First-principles data

[HSE06 at r²SCAN's lattice] monoclinic zirconia in P21/c, C–Nb defect pair (C_O–Nb_Zr), charge state -1, 4-fold coordinated O site, C1 symmetry: C–Nb bond length at the defect = 1.917 Å
[RPBE at r²SCAN's lattice] monoclinic HfO2 in P21/c, C on O's site next to Nb on Hf's site, charge -1, at a 4-fold site of O, C1 symmetry: C–Nb bond length at the defect = 1.921 Å